Simulation summary

DFT-PBEsol run on bcc Mo Σ19 (116)[1-10] symmetric tilt grain boundary containing Hf, areal solute density 1/0.61 nm⁻² (remark: the same calculation in r2SCAN missed its lab check) finished: energy change on moving the solute from a substitutional site in bulk Mo to the most stable segregation site = -1.16 eV